Calculated properties

Formula; Symmetry; Case; Method; Remark; Shortest Al-Al distance (among the unstrained crystal's neighbours, at the highest stress) [Å]; Longest Al-Al distance (among the unstrained crystal's neighbours, at the highest stress) [Å]
TiAl; P4/mmm; CuAu-type (L1_0), balanced biaxial tension within (100), zero stress normal to the plane; r2SCAN meta-GGA; run without spin, though a magnetic state lies lower at the highest stress; 2.8; 2.80